Simulation summary

| formula | symmetry | case | theory | remark | formation energy [eV] |
|---|---|---|---|---|---|
| Pt6AuSn | P4/mmm | neutral B interstitial, 32-atom cell, from the pure elements | hybrid DFT (HSE06) | doubtful: it includes the strain energy of another functional's geometry | -1.17 |
| SnPt2S2Se4 | P3m1 | neutral S-on-Pt antisite (next to 6 Se), 36-atom cell, from the pure elements | PET-MAD-S 1.6+D3(BJ) (machine-learned potential) | - | 2.48 |